Simulation summary

Calculations on Sc on Si's site in beta-Si3N4 (space group P63/m) (charge 0, spin 1/2, about Cs symmetry) with DD-PBE0 on HSE06 geometries yield a total spin-up minus spin-down population of the N atoms of 1.00 electrons, a total spin-up minus spin-down population of the Sc atoms of -0.01 electrons and a total spin-up minus spin-down population of the Si atoms of 0.00 electrons.